Computed values

the rock-salt magnesium selenide(001) surface (5.4 Å thick film) was studied in DFT-r2SCAN, where its average distance from each atom to its closest neighbor equals 2.631 Å, its slab thickness d between the centres of the outermost atoms equals 3.013 Å and its shortest interatomic contact equals 2.631 Å.
A sheet of SnZnSe2 (space group R3m) (3 layers) was studied in PBE+D3(BJ), where its average distance from each atom to its closest neighbor equals 2.565 Å, its z_max − z_min of the atomic positions equals 20.59 Å and its mean interlayer d-spacing equals 7.854 Å.
A nanosheet of trigonal IInPTa (space group P3m1) (3 monolayers) was studied in rev-vdW-DF2, where its average distance from each atom to its closest neighbor equals 2.619 Å, its z_max − z_min of the atomic positions equals 25.87 Å and its mean interlayer d-spacing equals 9.879 Å.
Within DFT-r2SCAN, the orthorhombic PdSn(010) surface (7.9 Å thick film) is found to have an average distance from each atom to its closest neighbor of 2.654 Å, a slab thickness d between the centres of the outermost atoms of 5.943 Å and a shortest interatomic contact of 2.625 Å.
The (001) surface of monoclinic GaAlO3 (space group C2/m) (5.6 Å film) was studied in DFT-PBEsol, where its average distance from each atom to its closest neighbor equals 1.780 Å, its slab thickness d between the centres of the outermost atoms equals 4.406 Å and its shortest interatomic contact equals 1.735 Å.
A nanosheet of monoclinic BiSbSeTe2 (space group Pm) (1 monolayer) was studied in r²SCAN+D3(BJ), where its average distance from each atom to its closest neighbor equals 2.916 Å, its z_max − z_min of the atomic positions equals 7.569 Å, its cell length a equals 4.238 Å and its cell parameter along the b axis equals 7.331 Å.
Within DFT-PBE, the orthorhombic Ba2BiIn(010) surface (space group Amm2) (8.0 Å thick film) is found to have an average distance from each atom to its closest neighbor of 3.353 Å, a slab thickness d between the centres of the outermost atoms of 5.314 Å and a shortest interatomic contact of 3.073 Å.
A sheet of tetradymite-type Sb2SeTe2 (space group R-3m) (1 layer) was studied in PBE+D3(BJ), where its average distance from each atom to its closest neighbor equals 2.981 Å, its z_max − z_min of the atomic positions equals 7.082 Å and its cell length a equals 4.166 Å.
the orthorhombic GePd2Si(100) surface (space group Pmn21) (5.2 Å thick film) was studied in DFT-PBEsol, where its average distance from each atom to its closest neighbor equals 2.411 Å, its slab thickness d between the centres of the outermost atoms equals 3.331 Å and its shortest interatomic contact equals 2.368 Å.
Within DFT-PBEsol, the orthorhombic Pb3Se2Sn2Te3(010) surface (space group Imm2) (6.3 Å thick film) is found to have an average distance from each atom to its closest neighbor of 2.878 Å, a slab thickness d between the centres of the outermost atoms of 3.673 Å and a shortest interatomic contact of 2.698 Å.
the monoclinic CoIrSi2(001) surface (space group P21) (9.2 Å thick film) was studied in DFT-PBE, where its average distance from each atom to its closest neighbor equals 2.358 Å, its slab thickness d between the centres of the outermost atoms equals 7.571 Å and its shortest interatomic contact equals 2.299 Å.
The (11-20) surface of TiMoN2 (space group P-6m2) (5.7 Å film) was studied in DFT (LDA), where its average distance from each atom to its closest neighbor equals 1.992 Å, its slab thickness d between the centres of the outermost atoms equals 4.236 Å and its shortest interatomic contact equals 1.920 Å.
the AlNZr2 MAX phase(10-10) surface (5.6 Å thick film) was studied in DFT-PBEsol, where its average distance from each atom to its closest neighbor equals 2.327 Å, its slab thickness d between the centres of the outermost atoms equals 5.519 Å and its shortest interatomic contact equals 2.156 Å.
Within DFT (LDA), a (110)-cut slab of AlN2Sc (parent-cubic {100} orientation, thickness of about 8 Å, with replacement of the outermost scandium by yttrium) is found to have an average distance from each atom to its closest neighbor of 2.043 Å, a z_max − z_min of the atomic positions of 7.153 Å and a nearest-neighbour distance from a substitution site to the rest of the slab of 2.159 Å.
the orthorhombic La3Pb7(100) surface (space group Cmmm) (7.1 Å thick film) was studied in DFT-PBEsol, where its average distance from each atom to its closest neighbor equals 3.315 Å, its slab thickness d between the centres of the outermost atoms equals 5.013 Å and its shortest interatomic contact equals 3.118 Å.
Within DFT-PBEsol, a (100)-cut slab of BaIn4 (thickness ≈ 7 Å, Al substituted for the outermost In) is found to have an average distance from each atom to its closest neighbor of 2.979 Å, a z_max − z_min of the atomic positions of 4.876 Å and a nearest-neighbour distance from a substitution site to the rest of the slab of 2.793 Å.
A sheet of ZrSnSe4 (space group P2/m) (2 layers) was studied in PBE+D3(BJ), where its average distance from each atom to its closest neighbor equals 2.690 Å, its z_max − z_min of the atomic positions equals 9.294 Å and its mean interlayer d-spacing equals 6.085 Å.
Within DFT-PBE, the hexagonal C2CrNb(11-20) surface (space group P-6m2) (5.8 Å thick film) (remark: doubtful) is found to have an average distance from each atom to its closest neighbor of 1.973 Å, a slab thickness d between the centres of the outermost atoms of 4.448 Å and a shortest interatomic contact of 1.871 Å.
the tetragonal Ba2Mg(101) surface (space group I4/mcm) (5.6 Å thick film) was studied in DFT-PBEsol, where its average distance from each atom to its closest neighbor equals 3.498 Å, its slab thickness d between the centres of the outermost atoms equals 3.682 Å and its shortest interatomic contact equals 3.279 Å.
the rhombohedral AgAl(11-20) surface (space group R-3m) (8.7 Å thick film) was studied in DFT-PBEsol, where its average distance from each atom to its closest neighbor equals 2.718 Å, its slab thickness d between the centres of the outermost atoms equals 7.215 Å and its shortest interatomic contact equals 2.685 Å.
The (010) surface of Ni2GeSi (space group Pmc21) (11.3 Å film) was studied in DFT-PBEsol, where its average distance from each atom to its closest neighbor equals 2.280 Å, its slab thickness d between the centres of the outermost atoms equals 9.854 Å and its shortest interatomic contact equals 2.210 Å.
Within DFT-PBE, the (100) surface of orthorhombic TiSiO4 (titanium orthosilicate) (space group Pmn21) (7.1 Å thick film) is found to have an average distance from each atom to its closest neighbor of 1.740 Å, a slab thickness d between the centres of the outermost atoms of 6.239 Å and a shortest interatomic contact of 1.642 Å.
the orthorhombic IrO4Ti(100) surface (space group Cmmm) (9.6 Å thick film) was studied in DFT-PBEsol, where its average distance from each atom to its closest neighbor equals 1.919 Å, its slab thickness d between the centres of the outermost atoms equals 8.795 Å and its shortest interatomic contact equals 1.848 Å.
Within DFT-PBEsol, the (001) surface of tetragonal scheelite BiVO4 (space group I41/a) (8.7 Å film) is found to have an average distance from each atom to its closest neighbor of 1.827 Å, a slab thickness d between the centres of the outermost atoms of 7.494 Å and a shortest interatomic contact of 1.677 Å.
Within DFT-PBE, the orthorhombic CoCuIrNi(110) surface (space group Pmm2) (6.4 Å thick film) is found to have an average distance from each atom to its closest neighbor of 2.526 Å, a slab thickness d between the centres of the outermost atoms of 4.418 Å and a shortest interatomic contact of 2.506 Å.
Within DFT-r2SCAN, the (001) surface of cubic SnS2 (tin disulfide) (space group Fd-3m) (5.3 Å thick film) is found to have an average distance from each atom to its closest neighbor of 2.474 Å, a slab thickness d between the centres of the outermost atoms of 2.965 Å and a shortest interatomic contact of 2.459 Å.
the monoclinic Hf2OS3(001) surface (space group P21) (6.6 Å thick film) was studied in DFT-PBE, where its average distance from each atom to its closest neighbor equals 2.212 Å, its slab thickness d between the centres of the outermost atoms equals 5.715 Å and its shortest interatomic contact equals 1.996 Å.
Within PBE+D3(BJ), a nanosheet of orthorhombic AsO4P (space group Pnma) (1 monolayer) is found to have an average distance from each atom to its closest neighbor of 1.596 Å, a z_max − z_min of the atomic positions of 4.845 Å, a cell length a of 5.140 Å and a cell parameter along the b axis of 7.169 Å.
Within DFT-PBE, the (010) surface of orthorhombic SiO2 (silica) (space group Pna21) (14.2 Å thick film) is found to have an average distance from each atom to its closest neighbor of 1.607 Å, a slab thickness d between the centres of the outermost atoms of 13.28 Å and a shortest interatomic contact of 1.524 Å.
Within PBE+D3(BJ), a nanosheet of 3R-molybdenum diselenide (3 monolayers) is found to have an average distance from each atom to its closest neighbor of 2.529 Å, a z_max − z_min of the atomic positions of 16.06 Å and a mean interlayer d-spacing of 6.356 Å.
the tetragonal Cu2Ge2Th(100) surface (space group I4/mmm) (6.2 Å thick film) was studied in DFT-PBEsol, where its average distance from each atom to its closest neighbor equals 2.536 Å, its slab thickness d between the centres of the outermost atoms equals 4.446 Å and its shortest interatomic contact equals 2.372 Å.
Within DFT (LDA), the hexagonal gallium phosphide(10-10) surface (6.6 Å thick film) is found to have an average distance from each atom to its closest neighbor of 2.278 Å, a slab thickness d between the centres of the outermost atoms of 4.827 Å and a shortest interatomic contact of 2.241 Å.